First-principles data

crystal; space group; method; result
GaInMg₂Li₂O₆; C2, no. 5; PBEsol; "harmonic mean of the directional hole effective masses 1.199 m_e; G_H 93.01 GPa; VRH Young's modulus 228.0 GPa; highest zone-center phonon frequency of the computed cell 591.9 1/cm; mixing enthalpy with respect to Imm2 LiMgInO₃ and Imm2 LiMgGaO₃ 8.677 meV/atom; VRH Poisson's ratio 0.226"
GaCu₂Ti; F-43m, no. 216; TM; cell volume per atom 13.2 Å3/atom
Ga₂CuRh₃; P-3m1, no. 164; vdW-DF2; N(E) within ~0.2 eV of E_F 0.481 states/eV per atom
AgCu; P-3m1, no. 164; r2SCAN; ρ_0 × λ (∥ c) 8.435 10⁻¹⁶ Ω m²